compound & system & functional & remark & result \\
\hline
InAs (F-43m) with Te on 3.7% of the As sites (6.6×10²⁰ cm⁻³) & periodic array of neutral dopants, at the undoped r2SCAN+rVV10 lattice, no spin-orbit coupling & DFT-r2SCAN & the same calculation in HSE06 missed its lab check & shift of the absorption onset to higher energy on filling the rigid bands of the undoped host with as many electrons 1.449 eV; optical effective mass of the undoped host in the rigid-band approximation at the same electron concentration 0.239 m_e; unscreened plasmon energy of the undoped host at matched electron density in the rigid-band approximation (RBA) 1.95 eV \\
the reaction CH3NC(CH3)NCH* + O* → CH3NC(CH3)NC* + OH* on Ni(111) & - & optB88-vdW//rev-vdW-DF2 & the same calculation in rev-vdW-DF2 missed its lab check & ETS − EIS, with the reactants adsorbed separately as the initial state 1.40 eV \\
a-InGaZnO₄ (6.9 OH/nm²) & surface Ga atom (bonded to 4 O, and to Cl of the adsorbate; 2.0 Å below the adsorbate-free surface's top heavy atom) beside reacted TaCl5 (split into Cl4Ta (on In and O) and Cl (on Ga)), coverage 0.86 per nm² & PBEsol ΔSCF on r2SCAN+rVV10 geometries & its lab check passed, but had no case like this; one small patch, and a learned potential made the glass; the surface is metastable, as it has a lower form; other products may be lower & Ga 2p3/2 binding energy shift relative to the substrate peak 0.25 eV \\
transition state of the gas-phase reaction Hf(MeCp)2(CH3)2 + SiH3OH → Hf(OSiH3)(MeCp)2(CH3) + CH4 & singlet path; second reactant: a molecular model of a lone silanol, in its smallest model; surface modeled: silica & ωB97X-D3(BJ) & - & absolute frequency of the imaginary mode 398 1/cm; additional inter-reactant Hf–H bond distance 2.25 Å; Mayer bond order (MBO) of the additional Hf–H bond linking the reactants 0.15; Hirshfeld partial charge summed over the first reactant's atoms 0.02 e \\
one added water molecule (whole or as two hydroxyls) in amorphous In-Ga oxide (In:Ga = 3:1) & at a site beside a void where it rests at charge 0 as two hydroxyls, with O bonded to Ga at 2.17 Å, In at 2.21 Å, In at 2.29 Å, and O bonded to In at 2.16 Å, In at 2.19 Å, In at 2.35 Å & DD-PBE0 & a learned potential made the glass; not checked against measurements, and a related check on crystals missed; one site in one model & E_2OH − E_molecule -1.47 eV \\
gas-phase reaction Mg(dmap)2 → Mg(dmap) + dmap & dmap: 1-dimethylamino-2-propoxo & ωB97M-V//PBE0-D3(BJ) & not checked against measurements & bond strength as the dissociation enthalpy at T = 298 K 499.8 kJ/mol; reaction Gibbs energy, ΔrG, at T = 298 K and p = 1 bar 434 kJ/mol; reaction Gibbs energy, ΔrG, at T = 500 K and p = 1 bar 387 kJ/mol; reaction Gibbs energy, ΔrG, at T = 700 K and p = 1 bar 340 kJ/mol \\
Ta(NtBu)(NEt2)3 adsorbed on bare α-Al2O3(0001) & coverage 0.73 per nm², intact & r2SCAN+rVV10 & not checked against measurements; partly dissociated, with a bond stretched by over 18% & adsorption energy, negative when adsorption is favourable -3.99 eV \\
anatase TiO2 with 1 Al for Ti and 1 P for Ti in 16 formula units & lowest arrangement found, stress-free, space group P1, the ideal anatase cell's axes a ≤ b & r2SCAN+rVV10 & not checked against measurements; includes local shifts around the defects & avg. Ti polar shift ∥ a 0.007 Å; site-averaged Ti polar displacement δb 0.006 Å; mean Ti polar displacement along the c axis 0.006 Å \\